Formula; Symmetry; System; experiment; Theory; Result
strontium chromium rhenium oxide Sr2CrReO6; No. 225; biaxially strained by -2.4% in the (111) plane; -; SevenNet-0 (machine-learned potential); cell volume per atom 12 A^3/atom
B3 TiN; -; -; "TiN (Fm-3m): Young's modulus = 440 GPa; TiN (cubic, Fm-3m): shear modulus = 192 GPa"; WC; "D(E) averaged from about 0.2 eV below to about 0.2 eV above EF 0.427 states/eV per atom; Fermi-surface average of vF 5.138 10⁵ m/s; shear modulus (VRH average) 85.18 GPa; Young's modulus (Voigt–Reuss–Hill average) 225.7 GPa; energy relative to the rock-salt phase 370.2 meV/atom"
hcp Y; No. 194; +1.5% [11-20] uniaxial strain, lateral dimensions fixed; -; DFT-r2SCAN; "D(E) averaged from about 0.2 eV below to about 0.2 eV above EF 1.877 states/eV per atom; Fermi-surface average of vF 2.793 10⁵ m/s; elastic strain energy 1.667 meV/atom; axial stress under uniaxial loading (tensile positive) 1.125 GPa"
WMoSi4; P2; -; -; PET-OMat-S (machine-learned potential); lowest optical-branch frequency at the BZ center (negative for an imaginary mode) 117.7 cm-1
manganese aluminum carbide Mn3AlC; No. 221; -; -; SevenNet-l3i5 (machine-learned potential); cell volume per atom 11 A^3/atom
cesium potassium manganese fluoride Cs2KMnF7; No. 127; -; -; DFT-r2SCAN; maximum local spin moment 2.820 Bohr magnetons
lithium iodide LiI; No. 186; biaxially strained by -1.5% in the (0001) plane; -; PBE+D3; harmonic mean of the directional hole effective masses 0.931 m_0
rock-salt KF; -; uniaxial strain ε = +1% along [001]; unstrained KF (Fm-3m): static permittivity = 5.5 (table mostly at 300 K); DFT-PBEsol; static k value 6